Computed values

Hf$_{2}$SrCaO$_{6}$ [Pmm2] by MACE-MPA-0 (machine-learned potential) => frequency of the lowest Γ-point optical mode (negative values denote imaginary frequencies) 65.69 cm-1
GeSi$_{4}$C$_{5}$ [R3m] by DFT (PBE) => atomic volume 11 Å³ per atom
SnSi$_{2}$ [I4/mmm] by PW91 => density of states within about 0.2 eV of the Fermi energy 0.472 states/eV per atom, average band velocity magnitude at E$_{F}$ 11.68 10⁵ m/s, relative energy vs. the I41/amd polymorph 118.7 meV atom⁻¹
V$_{3}$Ti$_{10}$Ge [P6$_{3}$/mmc] by DFT (PBE) => enthalpy of formation 0.0 eV per atom
MoPC [Pmm2] by DFT (PBEsol) (remark: doubtful: it includes the strain energy of another functional's geometry) => enthalpy of formation 0.6 eV per atom
Cd$_{3}$Mg$_{3}$P$_{4}$ [P$\bar{4}$2m] by TASK => theoretical energy gap 1.8 eV
TaW$_{2}$Nb [P2/m], biaxial ε$_{∥}$ = -0.8%, (001) plane by DFT (PBE) => atomic volume 17 Å³ per atom
InAg$_{3}$ [P$\bar{3}$m1], biaxial ε$_{∥}$ = +2.4%, (0001) plane by DFT (r2SCAN) => density of states within about 0.2 eV of the Fermi energy 0.276 states/eV per atom, avg. in-plane stress (+ = tension) 2.821 GPa
V$_{2}$Se$_{8}$I [I422], [110] axis strained uniaxially by -1.5% by DFT (PBE) (remark: doubtful: the gap is so narrow that the bands may be crossed or inverted) => theoretical energy gap 0.1 eV
anatase titanium dioxide [I4$_{1}$/amd], +2% axial strain along [110] at fixed cross-section by GFN1-xTB (tight binding) => frequency of the lowest Γ-point optical mode (negative values denote imaginary frequencies) -55.71 cm-1
Cu$_{2}$NF [P$\bar{4}$m2], biaxial ε$_{∥}$ = -0.8%, (001) plane by PET-MAD-S 1.6 (machine-learned potential) => atomic volume 11 Å³ per atom
InScN$_{2}$ [R$\bar{3}$m], biaxial ε$_{∥}$ = +1%, (0001) plane by MACE-MPA-0 (machine-learned potential) (remark: without LO-TO splitting) => highest-frequency Γ mode without LO–TO splitting 545 cm-1
WZrHfN$_{3}$ [P3m1] by DFT (PBEsol) => crystal density 12.50 g/cm3, ⟨d$_{NN}$⟩ 2.204 Å, lattice parameter a 3.148 Å, unit-cell edge length c 7.668 Å, W-site bond length averaged over the 6 nearest neighbours 2.178 Å
Pd$_{2}$PBr [P$\bar{6}$m2] by DFT (PBE) (remark: doubtful: it includes the strain energy of another functional's geometry) => enthalpy of formation 0.1 eV per atom
GaAlN2 [Pmn21], -1.5% biaxial strain in the (100) plane by MACE-MPA-0 (machine-learned potential) => strain energy per atom 5.542 meV atom⁻¹, avg. in-plane stress (+ = tension) -5.284 GPa
B1 lanthanum phosphide, biaxial ε$_{∥}$ = +1.5%, (001) plane by PBE+D3(BJ) => frequency of the lowest Γ-point optical mode (negative values denote imaginary frequencies) 157.8 cm-1
Cd$_{2}$MgO$_{3}$ [P3m1] by DFT (PBEsol) => theoretical energy gap 0.0 eV
Sc$_{2}$O$_{2}$Te [I4/mmm], [001] axis strained uniaxially by -1% by DFT (PBE) => atomic volume 16 Å³ per atom
Cr$_{4}$AlAuS$_{8}$ [F$\bar{4}$3m], ferromagnetic (001) planes stacked antiferromagnetically by DFT (PBE) => crystal density 4.481 g/cm3, ⟨d$_{NN}$⟩ 2.342 Å
AlInP$_{2}$ [P3m1] by hybrid DFT (HSE06) => theoretical energy gap 2.2 eV [experiment: Al0.5In0.5P (alloy, F-43m): smallest direct gap 2.61 eV (film, 6e+17 carriers per cm³, p-type cladding layer in laser structure, photoreflectance)]
NbTaLi$_{2}$O$_{6}$ [R3], biaxial ε$_{∥}$ = +1.5%, (11$\bar{2}$0) plane by HSE06@PBE => theoretical energy gap 5.3 eV
CuSbCl2I2 [P3m1], at 2 GPa by PBE+D3(BJ) => dilatation ΔV/V -6.215 %
Hg$_{3}$Li [P6$_{3}$/mmc], +3.6% biaxial (0001) strain at constant perpendicular cell length by DFT (PBEsol) => ⟨d$_{NN}$⟩ 3.004 Å, shortest bond length from Li to its first coordination sphere 3.004 Å, largest Li–ligand distance in the first coordination shell 3.234 Å
SnTiSr$_{2}$O$_{6}$ [P4/m], fixed Sr$_{2}$HfSnO$_{6}$ cell by PW91 => electron effective mass m* 0.41 mₑ
IrCo3Si4 [R3], +1.5% shear strain between [0001] and [1-100] by GFN1-xTB (tight binding) => strain energy per atom 0.585 meV atom⁻¹, shearing stress (τ) 1.019 GPa
TiSeTe [P-3m1], -2% biaxial strain in the (0001) plane by DFT-LDA => density of states within about 0.2 eV of the Fermi energy 0.656 states/eV per atom, strain energy per atom 7.056 meV atom⁻¹, avg. in-plane stress (+ = tension) -2.245 GPa
CdMg$_{3}$S$_{3}$Se [Amm2] by DFT (PBE) (remark: without LO-TO splitting) => highest-frequency Γ mode without LO–TO splitting 322 cm-1
VNbN [P3m1] by PET-OMat-S (machine-learned potential) => Voigt–Reuss–Hill shear modulus 87.98 GPa, E$_{VRH}$ 233.5 GPa, c$_{11}$ 381.8 GPa, c$_{12}$ 133.8 GPa, c$_{13}$ 156.1 GPa, c$_{33}$ 369.6 GPa
TiHfO4 [Pnc2], on the lattice of SnHfO4 by TPSS => theoretical energy gap 2.9 eV [experiment: TiHfO4 (orthorhombic, Pbcn): optical gap 3.42 eV (film, as deposited, indirect allowed transition, XPS Hf:Ti 0.48:0.52, optical absorption)]
SnPb2S3 [Immm], +4.5% biaxial strain in the (001) plane by DFT (PBE) => frequency of the lowest Γ-point optical mode (negative values denote imaginary frequencies) -111.7 cm-1
auricupride (Cu$_{3}$Au), biaxial ε$_{∥}$ = -0.8%, (001) plane by DFT (PBEsol) => density of states within about 0.2 eV of the Fermi energy 0.283 states/eV per atom, strain energy per atom 0.743 meV atom⁻¹, avg. in-plane stress (+ = tension) -1.261 GPa
trititanium aluminide (Ti$_{3}$Al) [P6$_{3}$/mmc], -2.25% biaxial (0001) strain at constant perpendicular cell length by DFT (r2SCAN) => frequency of the lowest Γ-point optical mode (negative values denote imaginary frequencies) 159.5 cm-1